Simulation summary

When the asymmetric 61.9° grain boundary (1 -5 5)/(-7 -1 1) (Σ17) in L12 Al3Li is calculated with r2SCAN, the largest interstitial site radius, center to nearest nucleus is 2.35 Å.

When the asymmetric 27.8° grain boundary (2 -8 7)/(-10 4 1) (Σ13) in fluorite NiSi2 is calculated with r2SCAN, the largest interstitial site radius, center to nearest nucleus is 2.41 Å.

When the asymmetric 90° grain boundary (1 0 0)/(0 1 0) in δ-Ni2Si is calculated with r2SCAN, the largest interstitial site radius, center to nearest nucleus is 1.96 Å.

We ran r2SCAN on the Σ5 (310)[001] symmetric tilt grain boundary in bcc Fe (remark: r2SCAN probably overstates its magnetism) and found that its distance from the centre of the largest interstitial void to the nearest atomic nucleus is 2.01 Å.

We ran r2SCAN on the Σ57 (871)[-111] symmetric tilt grain boundary in fcc Rh (remark: a lower structure may exist; may depend on the cell's size) and found that its distance from the centre of the largest interstitial void to the nearest atomic nucleus is 2.10 Å.

We ran r2SCAN on the Σ9 (110) twist grain boundary in fcc Al and found that its distance from the centre of the largest interstitial void to the nearest atomic nucleus is 2.24 Å.

We ran r2SCAN on the asymmetric 21.8° grain boundary (1 -5 3)/(1 -17 5) (Σ21) in bcc Mo and found that its largest interstitial site radius, center to nearest nucleus is 2.19 Å.

We ran r2SCAN on the Σ21 (541)[-111] symmetric tilt grain boundary in bcc Nb (remark: may depend on the cell's size) and found that its distance from the centre of the largest interstitial void to the nearest atomic nucleus is 2.03 Å.

When Ag (fcc) Σ=3 asymmetric tilt boundary, GB planes (22-1)/(001), rotation axis [1-10] is calculated with r2SCAN, the distance from the centre of the largest interstitial void to the nearest atomic nucleus is 2.18 Å.

When the Σ9 (221)[1-10] symmetric tilt grain boundary in CsCl-type IrAl is calculated with r2SCAN, the distance from the centre of the largest interstitial void to the nearest atomic nucleus is 1.95 Å.

We ran r2SCAN on the asymmetric 78.6° tilt grain boundary about [110], (0 0 1)/(-7 7 2) in CsCl-type NiAl and found that its largest interstitial site radius, center to nearest nucleus is 2.13 Å.

We ran r2SCAN on the Σ11 (113)[1-10] symmetric tilt grain boundary in bcc Ta and found that its distance from the centre of the largest interstitial void to the nearest atomic nucleus is 2.19 Å.

We ran r2SCAN on the (21-33) twin interface in TaN (WC type) (remark: a lower structure may exist) and found that its distance from the centre of the largest interstitial void to the nearest atomic nucleus is 2.14 Å.

We ran r2SCAN on the Σ75 (7-51)[11-2] symmetric tilt grain boundary in diamond-cubic Ge and found that its distance from the centre of the largest interstitial void to the nearest atomic nucleus is 2.81 Å.

When the Σ3 (110)/(114) asymmetric tilt grain boundary about [1-10] in RhAl (CsCl structure) is calculated with r2SCAN, the distance from the centre of the largest interstitial void to the nearest atomic nucleus is 2.08 Å.

When the C11b-phase MoSi$_{2}$ bicrystal boundary of symmetric tilt type, with grain boundary plane (102) and rotation axis [010] is calculated with r2SCAN (remark: a lower structure may exist), the distance from the centre of the largest interstitial void to the nearest atomic nucleus is 2.15 Å.

When the (11-25)[1-100] symmetric tilt grain boundary in hcp Os is calculated with r2SCAN, the distance from the centre of the largest interstitial void to the nearest atomic nucleus is 2.26 Å.

When the ruthenium-rich antiphase boundary in CsCl-type RuAl lying on (1 1 1) with a phase shift of 1/2[1 -1 1] is calculated with r2SCAN, the largest interstitial site radius, center to nearest nucleus is 1.72 Å.

We ran r2SCAN on a Σ17 (334)/[1-10] symmetrical tilt boundary in FCC Cu (remark: a lower structure may exist; may depend on the cell's size) and found that its distance from the centre of the largest interstitial void to the nearest atomic nucleus is 1.91 Å.

We ran r2SCAN on an asymmetric grain boundary in Os$_{2}$Al$_{3}$-type Ru$_{2}$Al$_{3}$ with boundary planes (2 -1 -3) and (-3 1 -16) and a misorientation angle of 82° and found that its largest interstitial site radius, center to nearest nucleus is 2.11 Å.

We ran r2SCAN on the Σ59 (3 3 10)[1-10] symmetric tilt grain boundary in bcc W and found that its distance from the centre of the largest interstitial void to the nearest atomic nucleus is 2.28 Å.

When a (21-33) twin boundary in hcp ruthenium is calculated with r2SCAN, the distance from the centre of the largest interstitial void to the nearest atomic nucleus is 2.10 Å.

We ran r2SCAN on the Σ99 (771)[1-10] symmetric tilt grain boundary in rock-salt TiN (remark: a lower structure may exist) and found that its distance from the centre of the largest interstitial void to the nearest atomic nucleus is 2.09 Å.

We ran r2SCAN on the Σ19 (331)[1-10] symmetric tilt grain boundary in rock-salt HfN and found that its distance from the centre of the largest interstitial void to the nearest atomic nucleus is 2.19 Å.